According to harmonic transition-state theory on r²SCAN+rVV10//rev-vdW-DF2, *CH$_3$NHCCH$_2$ → *CH$_2$CNHCH$_2$ + *H over Co(0001) (remark: the same calculation in rev-vdW-DF2 missed its lab check on barriers) has a log₁₀ of the forward rate constant k$_f$ (s⁻¹) at 200 °C of 3.1, a log₁₀ of the forward rate constant k$_f$ (s⁻¹) at 300 °C of 4.8, a log₁₀ of the forward rate constant k$_f$ (s⁻¹) at 400 °C of 6.0 and a log10 of the site-normalized backward rate constant in s⁻¹ at unit coverages, 300 °C of 4.2.
At the harmonic transition-state theory on rev-vdW-DF2 level, the dissociation step H$_2$(a) → 2 H(a) over Mo(110) with an adlayer of 12.5 CO per nm² (supercell area of 1.12 nm²) (remark: this method missed its lab check on clean surfaces' barriers) shows a log₁₀ of the forward rate constant k$_f$ (s⁻¹) at 200 °C of 1.6, a log₁₀ of the forward rate constant k$_f$ (s⁻¹) at 300 °C of 3.0, a log₁₀ of the forward rate constant k$_f$ (s⁻¹) at 400 °C of 3.9, a log10 of the site-normalized backward rate constant in s⁻¹ at unit coverages, 300 °C of 4.6 and a base-10 logarithm of the reaction probability per incident gas molecule at 300 °C, if not blocked by the layer of -8.6.